Calculated properties

Within GW (G0W0 from PBE), antifluorite Li2Te (-1.5% uniaxial strain along [001]) is found to have a theoretical band-gap energy of 3.7 eV. Within HSE06@PBE, a two-dimensional crystal of BiSbSeTe2 (+1% biaxial strain in its plane) is found to have a theoretical band-gap energy of 1.2 eV.